Compound	Case	Theory	Remark	Intensity-weighted average harmonic wavenumber [cm^-1]	Harmonic vibrational frequency upon H-to-D isotopic substitution [cm^-1]
α-cristobalite SiO2(101) with 4.9 single silanols per nm²	band of the skeletal bend at CH bonded to two C and Hf (mixed with the skeletal bend at Hf bonded to 11 C and O; the highest in wavenumber of 3 such; 2 modes per cell) at the reacting site after the step O-H* + Hf(MeCp)2Me(OMe) → O-Hf(MeCp)2Me* + MeOH, 1.6 nm² cell	r²SCAN+rVV10	such values missed their lab check in r2SCAN+rVV10; the product may have lower forms	870	867